Calculated properties

compound, symmetry, case, functional, remark, result
double perovskite WNiBa2O6, -, "neutral Ni-site vacancy (VNi), Ni-rich conditions", r2SCAN+U, -, energy of formation 4.82 eV
FeAlF6, R-3, "(11-20) surface, ending in F over F, F and FeAl, from the bulk band edges", r2SCAN+U, -, conduction band minimum below the vacuum level 7.62 eV
Ge0.111Sn0.889, Fd-3m, random alloy, DFT-r2SCAN, -, enthalpy of mixing 19.2 meV/atom; regular-solution coefficient of the mixing energy 0.194 eV per shared site; density 5.57 g/cm3; relative volume deviation from Vegard's law 0.1 %
(110) Be2GeSiN4 surface, No. 82, "terminated by BeSiN2 over BeGeN2 and, on the other side, terminated by BeGeN2 over BeSiN2", DFT-r2SCAN, -, averaged surface energy E_surf 2.51 J/m2; ESS − EV (filled surface states) 0.58 eV; unoccupied surface-state position below the conduction band edge 0.95 eV; average isotropic surface stress (positive = tensile) -0.5 N/m
(111) intermetallic Fe3Ir surface, No. 225, terminated by a half-occupied layer of Fe over Fe and Ir, DFT-r2SCAN, -, surface energy 2.55 J/m2
sapphire (Al2O3), -, Ti–H defect pair (Ti_Al–H_i), DFT-r2SCAN, -, "Eb ((Ti_Al–H_i)[+2] from Ti_Al[+1] + H_i[+1], energy cost of separating the pair) -0.40 eV; Eb ((Ti_Al–H_i)[+1] from Ti_Al[0] + H_i[+1], energy cost of separating the pair) 0.13 eV; Eb ((Ti_Al–H_i)[0] from Ti_Al[0] + H_i[0], energy cost of separating the pair) 2.25 eV; Eb ((Ti_Al–H_i)[−1] from Ti_Al[0] + H_i[−1], energy cost of separating the pair) 1.45 eV; Eb ((Ti_Al–H_i)[−2] from Ti_Al[−1] + H_i[−1], energy cost of separating the pair) 0.53 eV"
CdZn4O5, I-4m2, "Zn vacancy, site 4e at 0 0 0.2", DFT-HSE06, further charges may be stable, transition level (+2/−1) above Ev 0.58 eV; transition level (+2/−1) below Ec 1.30 eV; double acceptor level (−1/−2) above Ev 1.18 eV; double acceptor level (−1/−2) below Ec 0.70 eV
Ba3GeO, Pnma, "neutral O vacancy, O-rich", r2SCAN+rVV10, -, energy of formation 6.59 eV
GeSe2O6, No. 14, "O-site vacancy (VO), Wyck. 4e, frac. coords 0.28 0.16 0.98, defect's lowest-energy growth limit", r2SCAN with HSE06 band edges, -, E_form (EF at midgap) 1.96 eV
MgNiGe, Pnma, -, DFT-r2SCAN, -, enthalpy of formation -0.36 eV per atom
BaMo4O16P2, No. 121, "Mo-site vacancy (VMo), growth conditions giving the lowest defect formation energy", r2SCAN with HSE06 band edges, -, "formation energy (charge -3, Fermi level at VBM) 10.35 eV; formation energy (charge -4, Fermi level at VBM) 13.50 eV; formation energy (charge -5, Fermi level at VBM) 17.53 eV; formation energy (charge -6, Fermi level at VBM) 20.86 eV"
tantalum sulfide Ta3S5, No. 1, "(01-1) surface, terminated by Ta over 5 S", DFT-r2SCAN, -, vacuum work function 3.86 eV
La2YRhO6, P21/c, "Rh vacancy, in the growth that favours it most", r2SCAN with HSE06 band edges, further charges may be stable, "formation energy (charge -2, Fermi level at VBM) 5.15 eV; formation energy (charge -3, Fermi level at VBM) 6.01 eV"
scheelite NbLuO4, No. 88, Lu-on-Nb antisite defect (LuNb), DFT-HSE06, -, donor level (+1/0) above Ev 0.99 eV; donor level (+1/0) below Ec 4.36 eV; transition level (0/−2) above Ev 1.21 eV; transition level (0/−2) below Ec 4.14 eV
AlB2-type HfB2, No. 191, "neutral B-site vacancy (VB), B-rich conditions", DFT-r2SCAN, -, unrelaxed defect formation energy 3.26 eV
Ba2SrAs4, Fdd2, "(101) surface, ending in As over As and 2 Ba, from the bulk band edges", DFT-HSE06, -, E_vac − E_VBM 3.55 eV